Computed values

crystal; symmetry; case; theory; remark; result
orthorhombic Pd3S(001) grown on trigonal GST(0001); -; -; r2SCAN+rVV10; -; "shortest interatomic distance across the interface 2.57 angstrom; interfacial dipole 0.402 eV"
Hf3Mg/amorphous zirconia interface; -; -; r2SCAN with HSE06 band edges; "a learned potential made the glass; doubtful"; ΦBp 4.28 eV
cubic MoBaO3; -; -; r2SCAN; -; mean atomic volume 13.3 A^3/atom
cubic LaRh2(100) grown on orthorhombic Y3TaO7(010); -; -; r2SCAN+rVV10; this method failed a lab check: work of separation; work of separation (WoS) 1.91 J/m^2
P63/mmc Hf(10-10) on Pnma Rb2ZnCl4(011); -; -; r2SCAN+rVV10; this method failed a lab check: work of separation; work of separation (WoS) 1.26 J/m^2
Fe2P-type palladium silicide (11-21) on top of chalcopyrite copper indium telluride (110); -; -; r2SCAN+rVV10 with HSE06 band edges; this method failed a lab check: a barrier's change between two metals on one substrate; "ΦBn 0.407 eV; ΦBp 0.424 eV"
Pm-3m MgPd(100) on P41212 SiO2(001); -; -; r2SCAN+rVV10 with HSE06 band edges; this method failed a lab check: a barrier's change between two metals on one substrate; "ΦBn 2.38 eV; ΦBp 5.18 eV"
Y3Ag/amorphous silica interface; -; -; r2SCAN; a learned potential made the glass; "effective workfunction Φ_eff 3.29 eV; metal work function after separation from the dielectric 2.94 eV"
Hg0.125Cd0.875S0.9375Te0.0625/Zn0.75Mg0.25Se0.6875Te0.3125 on Zn0.375Mg0.625Se(001); -; -; HSE06 + SOC; -; "Ec(Zn0.75Mg0.25Se0.6875Te0.3125) - Ec(Hg0.125Cd0.875S0.9375Te0.0625) 1.02 eV; Ev(Hg0.125Cd0.875S0.9375Te0.0625) - Ev(Zn0.75Mg0.25Se0.6875Te0.3125) -0.515 eV; calculated energy gap of Hg0.125Cd0.875S0.9375Te0.0625 1.55 eV; calculated energy gap of Zn0.75Mg0.25Se0.6875Te0.3125 2.05 eV"
tetragonal Sr4As2O(001) grown on cubic perovskite rubidium germanium iodide (110); -; -; r2SCAN+rVV10; -; "work of separation (WoS) 0.267 J/m^2; shortest interatomic distance across the interface 3.25 angstrom; interfacial dipole -0.772 eV"
cubic cadmium selenide (100) grown on orthorhombic OsAs2(101); -; -; r2SCAN+rVV10; -; "work of separation (WoS) 1.32 J/m^2; shortest interatomic distance across the interface 2.41 angstrom; interfacial dipole 0.957 eV"
stannite-type Cu2CdGeTe4(110)/hexagonal molybdenum diselenide (0001) interface; -; -; r2SCAN+rVV10 with HSE06 band edges; -; "Ev(Cu2CdGeTe4) - Ev(MoSe2) 0.658 eV; Ec(Cu2CdGeTe4) - Ec(MoSe2) -0.218 eV"
Ta(110) on Al2O3(0001) (corundum structure); -; -; r2SCAN+rVV10; -; metal–substrate distance 2.11 angstrom
monoclinic tantalum diantimonide (20-1) on top of B1 magnesium oxide (100); -; -; r2SCAN+rVV10 with HSE06 band edges; this method failed a lab check: a barrier's change between two metals on one substrate; "ΦBn 4.77 eV; ΦBp 1.92 eV"
cubic TaIr3(110) on top of cubic platinum diphosphide (100), coincidence cell 3; -; -; r2SCAN+rVV10 with HSE06 band edges; this method failed a lab check: a barrier's change between two metals on one substrate; "ΦBn 1.11 eV; ΦBp 0.650 eV"
MgBr2 on HfNCl; -; -; r2SCAN+rVV10 with HSE06 band edges; this method failed a lab check: barrier for holes; Ev(HfNCl) - Ev(MgBr2) 0.566 eV
rutile-type iridium oxide (100) grown on spinel magnesium scandium sulfide (110); -; -; r2SCAN+rVV10; this method failed a lab check: work of separation; work of separation (WoS) 1.75 J/m^2
Cc Ga2Se3(010) on F-43m GaSb(110); -; -; r2SCAN+rVV10 with HSE06 band edges; -; "Ev(Ga2Se3) - Ev(GaSb) -1.05 eV; Ec(Ga2Se3) - Ec(GaSb) 0.394 eV"
MoTi3N4; Pm-3m, no. 221; (3 1 0)-oriented surface; r2SCAN; -; surface energy 1.70 J/m^2
cubic potassium magnesium fluoride (100)/tetragonal bismuth oxybromide (001) interface; -; -; r2SCAN+rVV10 with HSE06 band edges; -; "Ev(KMgF3) - Ev(BiOBr) -1.06 eV; Ec(KMgF3) - Ec(BiOBr) 5.95 eV"
rhombohedral NaRhO2(0001)/tetragonal AlInP2(112) [zincblende (110)] interface; -; -; r2SCAN+rVV10 with HSE06 band edges; -; "Ev(NaRhO2) - Ev(AlInP2) 0.474 eV; Ec(NaRhO2) - Ec(AlInP2) 1.53 eV"
LaY2Au3; P21/m; -; r2SCAN; -; mean atomic volume 25.1 A^3/atom
P4/nmm CaHBr(001) on F-43m TiPtSn(100); -; -; r2SCAN+rVV10 with HSE06 band edges; -; "Ev(CaHBr) - Ev(TiPtSn) -3.15 eV; Ec(CaHBr) - Ec(TiPtSn) 0.797 eV"
P63/mmc Zr(10-11) on P42/mnm TiO2(110); -; -; r2SCAN+rVV10; -; "shortest interatomic distance across the interface 2.14 angstrom; interfacial dipole -1.22 eV"